DFT results

CTi (space group Fm-3m), Si solute, rich limits from the elemental reference phases or the onset of spontaneous vacancy formation, neglecting secondary compound phases
functional: RPBE on r2SCAN geometries
remark: the same calculation in r2SCAN missed its lab check
equilibrium activation energy of diffusion by C vacancies, from its most stable site (Ti-rich): 1.83 eV
equilibrium activation energy of diffusion by C vacancies, from its most stable site (C-rich): 3.07 eV

CTa (space group Fm-3m), Ni solute, rich limits from the elemental reference phases or the onset of spontaneous vacancy formation, neglecting secondary compound phases
functional: RPBE on r2SCAN geometries
remark: the same calculation in r2SCAN missed its lab check
equilibrium activation energy of diffusion by C vacancies, from its most stable site (Ta-rich): 2.46 eV
equilibrium activation energy of diffusion by C vacancies, from its most stable site (C-rich): 3.15 eV